Simulation summary

Calculations on CaBa2S3 (Immm) with HSE yield a volume per atom of 29.6 Å3/atom.
Calculations on Al4NiCo2Ru (P4/mmm) with r²SCAN (remark: doubtful) yield a volume per atom of 12.0 Å3/atom.